Computed values

formula, space group, functional, result
Ba6PdPt2, "P-31m, No. 162", r2SCAN+rVV10, wavelength (dip in reflectance) 430 nm; reflectance (dip in reflectance) 18 %
Ba4Cu3O6Se, "Im-3m, No. 229", r2SCAN meta-GGA, plasma frequency 2.29 eV; rms Fermi velocity 4.77 ×10⁵ m/s; resistivity times mean free path 45.5 ×10⁻¹⁶ Ω m²
SrNi4Sb2, R-3m, r2SCAN meta-GGA, interband ε2 (3 eV) 6.7; interband ε2 (5 eV) 8.0
Ca2V3O8, "P63, No. 173", HSE06 hybrid DFT, calculated band gap 3.04 eV
TbYNBr3, "C2/m, No. 12", r2SCAN+rVV10, formation energy -2.13 eV per atom
Ag6Au5Ga, "Immm, No. 71", r2SCAN meta-GGA, volume 17.3 Å³ per atom
CrBr2Cl, C2/m, r2SCAN+U+rVV10, formation energy -1.14 eV per atom
CuAgSn4, "C2/c, No. 15", r2SCAN meta-GGA, absorption of a small sphere in water (400 to 700 nm) 8.4 μm²/μm³; absorption of a small sphere in water (700 to 1350 nm) 2.1 μm²/μm³
SrCa(O2)2, "C2, No. 5", r2SCAN shifted to the HSE06 gap, refractive index at 589 nm (perpendicular to the bc plane) 1.66; refractive index at 589 nm (along b) 1.72; refractive index at 589 nm (along c) 1.86
Sr2GaN, "Pnma, No. 62", r2SCAN+rVV10, unscreened plasma energy of free electrons 1.54 eV; least unscreened plasma energy over polarisations 1.39 eV; lowest plasmon 1.73 eV; width of clear window above plasmon 0.00 eV; sunlight absorbed by an opaque piece 61 %; daylight through a 10 nm film 61 %
La2YCo2B2N3, "I4/mmm, No. 139", r2SCAN meta-GGA, nearest neighbours (B–N) 1.50 Å; nearest neighbours (Co–B) 2.10 Å; nearest neighbours (Y–N) 2.38 Å; nearest neighbours (La–N) 2.53 Å
C10H9BrO5, "P-1, No. 2", r2SCAN+rVV10, distance to the next valence band 0.07 eV
UCo2Si2, "I4/mmm, No. 139", r2SCAN meta-GGA, resistivity times mean free path along worst axis 16.1 ×10⁻¹⁶ Ω m²; spin polarisation of current -71 %
Y3Sc3CuTe2, "P-62m, No. 189", r2SCAN meta-GGA, volume 24.6 Å³ per atom
BaC2O4·2H2O, "P21/c, No. 14", r2SCAN+rVV10, electron density of states mass 6.4 m_e; effective density of conduction states at 300 K 4e+20 per cm³; distance to the next conduction band 0.00 eV; hole mass 10 m_e; hole density of states mass 11 m_e; effective density of valence states at 300 K 9.2e+20 per cm³
double perovskite Ba2MgTeO6, -, r2SCAN meta-GGA, elastic constant (C11) 199 GPa; elastic constant (C12) 89.4 GPa; elastic constant (C44) 102 GPa